Simulation summary

- BaPt2Sb2 (C2/m, #12): r2SCAN calculated band gap 0.00 eV; vs measured: band gap = 0 eV (monoclinic variant of CaBe2Ge2 type, a metal, no gap)